Formula  Case  Functional  Remark  IR intensity per cell summed over both in-plane directions [km/mol]
hydroxylated α-cristobalite SiO2(101) (single silanols, 4.9 OH/nm²)  band of the Si-O stretch of OH bonded to Si (mixed with the motion of the slab's own bonds; the lower in wavenumber of 2 such; 2 modes per cell) at the reacting site after the step O-H* + SiMe3(NC4H8) → O-SiMe2(NC4H8)* + CH4, cell area 1.6 nm²  DFT-PBEsol  not checked against measurements; the product may have lower forms; rough, from few k-points  270